DFT results

At the LDA level, the Tl2Cu2SnSe4(110) surface (Fmm2) (thickness t = 8.0 Å) shows an ionization potential of 5.35 eV.
At the r2SCAN+D4 level, the (11-20) surface of BaSrTe2 (R3m) (4.7 Å film) shows an ionization potential of 4.39 eV.
At the r²SCAN level, the (11-20) surface of MgAgCl3 (R-3) (9.7 Å film) shows an ionization potential of 7.22 eV.
According to r²SCAN, the CaZnP(110) surface (C2/m) (thickness t = 7.4 Å) has an ionization potential of 3.96 eV.
According to HISS, a free-standing 2D crystal of nickel chloride (P6_3mc) (layer number N = 1) has an ionization potential of 8.81 eV.
At the r2SCAN+rVV10 level, a sheet of WTe2 (P-6m2) (2 layers) shows an ionization potential of 4.84 eV.
According to WC, the Ba2MgS2I2(100) surface (I4/mmm) (thickness t = 9.9 Å) has an ionization potential of 4.79 eV.
At the r2SCAN+D3(BJ)-ATM+SOC level, the LuTeH(11-20) surface (P-6m2) (thickness t = 9.6 Å) shows an ionization potential of 4.93 eV.
At the r²SCAN level, a free-standing 2D crystal of Cu2CrS4 shows an ionization potential of 5.58 eV.
According to SCAN+rVV10, the ordered Si0.5Ge0.5(100) surface (Pmma) (slab thickness 7.8 Å, H-passivated) has an ionization potential of 4.71 eV.
According to rVV10, a free-standing 2D crystal of Hf2ZrS4Se2 (C2) (2-layer stack) has an ionization potential of 6.20 eV.
According to r²SCAN, the Sc4TiO4Se4(110) surface (C2/m) (thickness t = 10.1 Å) has an ionization potential of 5.78 eV.